Calculated properties

ZnSe (F-43m) with I on 6.25% of the Se sites (1.4×10²¹ cm⁻³), periodic array of neutral dopants, at the undoped r2SCAN lattice, no spin-orbit coupling by HSE06 on r2SCAN geometries (remark: this method missed its lab check) → calculated change in the band gap (undoped host with as many electrons in jellium) -0.135 eV